DFT results

DFT (LDA) predicts that chlorine on the sulfur site (site 1 of 2) in ZrS2 (zirconium(IV) sulfide) (space group P6_3mc) (1 in 16) (remark: doubtful) has a total spin moment ms of the cell of 0.000 Bohr magnetons and a largest single-site spin moment (m_max) of 0.000 Bohr magnetons.

r2SCAN+rVV10 predicts that a neutral chlorine-on-lithium antisite defect in LiOsCl6 (space group C2/m) (32-atom cell, from the pure elements) has an E_form of 4.77 eV.

hybrid DFT (HSE06) gives the (001) Zr4NbC4 surface (space group I4/m) (4.7 Å film) a calculated E_gap of 0.00 eV.

r2SCAN+rVV10 predicts that indium on the gallium site (site 1 of 4) in Ga6P5Sb (space group Cm) (1 in 18) has a ΔE_sub of 0.28 eV.